First-principles data

## Ni5Al6 (Immm)
r²SCAN+rVV10 results
volume: 12.4 Å3/atom

## tetragonal MgHg2STe2 (I-4m2), +0.5% biaxial strain in the (110) plane
PET-OMat-S (machine-learned potential) results
volume: 32.7 Å3/atom